DFT results

InAl3As4 in No. 215, platinum interstitial defect (Pt_i), atomically ordered alloy
functional: r²SCAN with HSE06 band edges
remark: a lower state may be missing; such peaks were too low in GaN
emission peak if radiative (electron capture at charge +1): 1.32 eV

Ga3AlP4 in No. 215, germanium at the phosphorus position (Ge_P), atomically ordered alloy
functional: r²SCAN with HSE06 band edges
remark: such peaks were too low in GaN; this method missed its lab check on levels
emission peak if radiative (electron capture at charge 0): 1.50 eV